Substitutional C on the N site (C_N) in beta-hafnium nitride bromide was studied in the study of a defect (r2SCAN+rVV10, against HSE06's band edges), where its defect formation energy E_f (EF at midgap, most favorable chemical potentials) equals 1.59 eV.

Within r2SCAN+rVV10, the (0001) facet of Na2LiSb (P6_3/mmc) is found to have a surface energy σ of 0.3 J/m^2.

Ba3AlTa2NbO12 (C2/m) was studied in HSE06, where its net spin moment equals 0.0 Bohr magnetons per atom.

Within DD-r2SCANH with spin-orbit coupling, La2Ti3O9 (I4/mcm) is found to have a difference between the lowest direct and fundamental band gaps (E_dir − Eg) in DD-r2SCANH of 0.00 eV.

Sc4Hf3O12 (P1) was studied in r²SCAN, where its calculated density equals 6.87 g cm⁻³, its formation energy with respect to competing phases equals 17 meV atom⁻¹ and its E_coh equals 7.46 eV/atom.

The (100) surface of CdSc4Hf(AsO4)6 (Imm2) was studied in r²SCAN, where its E_vac − E_VBM equals 7.6 eV.

Li9Cu7Te8 (F-43m) was studied in r2SCAN+rVV10, where its hydrogenic donor ionization energy ED equals 19.5 meV, its donor Bohr radius equals 25.6 Å and its static relative permittivity εr screening a point charge equals 14.1.

AgCuWS4 (I222) was studied in DD-r2SCANH with spin-orbit coupling, where its difference between the lowest direct and fundamental band gaps (E_dir − Eg) in DD-r2SCANH equals 0.36 eV.